DFT results

crystal	space group	case	theory	remark	result
rhombohedral BAl3AsSb3	No. 160	-	GGA-PBE	doubtful	DOS near EF (about ±0.2 eV) 0.025 states/eV per atom
Ba2HfTiO6	Fm-3m	-	GGA-PBE	-	V/N 13.8 Å3/atom
hexagonal InCuGa2O4	No. 187	+1.6% biaxial strain in (10-10), no Poisson relaxation	MACE-MPA-0+D3(BJ) (machine-learned potential)	-	E_strained − E_unstrained 6.487 meV atom⁻¹; average in-plane stress (σxx + σyy)/2 (tensile > 0) 5.050 GPa
monoclinic Si6C5Ge	No. 8	applied [100]–[010] shear of +4.5%	PBE+D3	-	DOS near EF (about ±0.4 eV) 0.084 states/eV per atom